Calculated properties

formula  symmetry  system  method  remark  result
bixbyite In2O3  Ia-3  Ge on In's site next to Zn on In's site, in its lowest form at each charge  HSE  not checked against measurements  lowest principal elastic dipole moment at charge 0 (positive sign: defect expands the lattice) -18.1 eV; P2 (q = 0), elastic dipole tensor eigenvalue with P1 ≤ P2 ≤ P3 (positive for expansion) -14.1 eV; elastic dipole tensor, max. principal value (q = 0, > 0 for expansion) -12.6 eV
hexagonal TaB₂ (tantalum diboride)  P6/mmm, hexagonal  Ni incorporated on the B sublattice  r²SCAN  -  QTAIM atomic charge q(Ni) -0.94 e; Ni site moment, m(Ni) 0 μ_B; relaxation volume 6.9 Å³; shortest Ni-B interatomic distance 1.90 Å
initially clean beta-Si₃N₄(101̄0) after adsorption of 6.8 × 10¹⁴ HBr molecules/cm²  -  1.32 nm² cell  rev-vdW-DF2//r²SCAN+rVV10  a rebuilt layer, which a real surface needn't reach  vacuum-level shift ΔE_vac from the unmodified surface, with the slab-interior potential as reference -0.50 eV
an extra O atom in amorphous Mo36Si18N46  -  mean over cells, without zero-point energy  RPBE on rescaled r²SCAN geometries  not checked against measurements; a most stable site has a host atom moved to another place, and a lower one may have been missed; a learned potential made the glass  ΔE_sol per atom from triplet O₂(g) at the lowest-energy site -2.84 eV
diamond(100)-(2×1) with H on both atoms of every dimer, one each  -  etch step (*C)CH3 + H(g) → *C• + CH4(g) (H• breaking the last C-C back bond; once the site has reacted with 2 H2), 1.01 nm² cell  ωB97M-V//r²SCAN+rVV10  not checked against measurements  energy of adsorption before the reaction step (negative if bound) 0.04 eV; energy change of reaction, separated reactants to products after desorption -3.65 eV; energy change from the separated reactants to the products as adsorbed, desorption not included -3.84 eV; desorption energy of the volatile product 0.19 eV
Cu(P(CH₃)₃)(acac)/NH₃ thermal ALD of Cu on Cu(111)  -  doses: 10 Pa for 2 s then 100 Pa for 10 s, with 5 s purges, acac: acetylacetonate  a mean-field microkinetic model on optB88-vdW//rev-vdW-DF2 (worse than guessing on published processes)  this model missed its lab check; the model has no sink for the precursor's carbon, so any that stays limits growth; unlimited, CVD-like growth from an endless supply of gas  net Cu GPC at 100 °C 56000 atoms/nm²
am-Ga₂O₃  -  O atom (bonded to 3 Ga; 3.44 Å from the defect) at an O vacancy holding one H (charge -1; as H on metal; the missing O was bonded to 3 Ga; nearest metals Ga at 1.7 Å, Ga at 1.9 Å, Ga at 2.1 Å, Ga at 3.1 Å and Ga at 3.3 Å)  HSE06 on r²SCAN geometries  such values missed their lab check; a learned potential made the glass; metals trap two of the electrons; includes a lasting rearrangement of the glass  C_Q (e²qQ/h) of ¹⁷O 5.96 MHz
cubic AlMo₃  Pm3̄n, cubic  Mg diffusion via vacancies, on Mo's site, paired with a vacancy of Mo  r²SCAN  not checked against measurements; an upper bound; activation energies built on it missed their lab check  energy barrier for migration parallel to [010] 3.86 eV; upper bound on the barrier to 3D long-range migration, Em 4.07 eV; peak energy of the highest impurity–vacancy exchange step, measured from the most strongly bound impurity–vacancy pair 2.49 eV
tetragonal SrTiO3  I4/mcm  Ag on Ti's site, net spin 0 μB at charge +1 and 1 μB at charge 0  HSE  the same atoms are lower as another defect; one charge is never the lowest (negative U); depends on the cell's size; may include a distortion of the host itself  configuration coordinate displacement ΔQ for the +1/0 transition 1.92 amu^½ Å; largest atom displacement on changing charge state, +1/0 0.15 Å
a-In-Ga-O (cation ratio In:Ga = 1:5)  -  O atom (bonded to 1 In and 2 Ga; 3.68 Å from the defect) at an O vacancy (charge +2; the missing O was bonded to 3 Ga; nearest metals Ga at 2.1 Å, Ga at 2.3 Å, Ga at 2.7 Å, Ga at 2.7 Å and Ga at 3.8 Å)  HSE06 on r²SCAN geometries  such values missed their lab check; a learned potential made the glass  C_Q (e²qQ/h) of ¹⁷O -4.60 MHz
amorphous In-Zn oxide (In:Zn = 2:1)  -  O atom (bonded to 2 In and 2 Zn; 3.27 Å from the defect) at interstitial H (charge -1; as H on metal; nearest metals Zn at 1.7 Å, In at 2.0 Å, Zn at 2.5 Å, In at 3.1 Å and In at 3.3 Å)  LAK on r²SCAN geometries  such values missed their lab check; a learned potential made the glass; usually not the lowest form at this charge; includes a lasting rearrangement of the glass; the sign means little, as η is near 1  C_Q (e²qQ/h) of ¹⁷O 1.40 MHz
Ir(acac)3* → Ir(acac)2* + acac* on H-precovered Ir(211) (5.5 H/nm²)  -  1.82 nm² cell, acac: acetylacetonate  harmonic transition-state theory on RPBE//rev-vdW-DF2  any barrier to entering the layer is left out; DFT didn't follow the whole path; may be too fast, as any rise to the separated fragments isn't counted  log10(sr) at 300 °C, with sr the reactive sticking coefficient without blocking by the layer -29.9
tetragonal AlGaSb₂  P4̄m2, tetragonal  Pd incorporated on the Ga sublattice, an ordered alloy, with the pure elements as reservoirs  HSE  a hybrid suits this metal reservoir poorly; not checked against measurements  defect formation energy of the -2 charge state for EF at the valence band edge 2.64 eV
gaseous InMe(iBu)  -  name: isobutyl(methyl)indium  binary-encounter-Bethe (BEB) theory on G0W0 levels//ωB97X-D3(BJ)  not checked against measurements  ionization rate constant Kiz for Maxwellian electrons at Te = 2 eV 1.1e-15 m³/s; ionization rate constant Kiz for Maxwellian electrons at Te = 3 eV 6.4e-15 m³/s; ionization rate constant Kiz for Maxwellian electrons at Te = 5 eV 3.3e-14 m³/s; ionization rate constant Kiz for Maxwellian electrons at Te = 10 eV 1.5e-13 m³/s
cubic AlGa₃P₄  P4̄3m, cubic  Ti incorporated on the Al sublattice, an ordered alloy  r²SCAN  -  nearest-neighbour Ti–P distance, charge state 0 2.43 Å; distance of the Ti atom from the lattice site, charge 0 0.01 Å; nearest-neighbour Ti–P distance, charge state -1 2.44 Å; distance of the Ti atom from the lattice site, charge -1 0.00 Å
gaseous SnEt2Cl2  -  name: dichlorodiethyltin  CCSD(T)//ωB97X-D3(BJ)  not checked against measurements  ionisation energy (vertical) 9.93 eV; AIE 9.21 eV; EA_ad 1.07 eV; vertical detachment energy of the anion 2.74 eV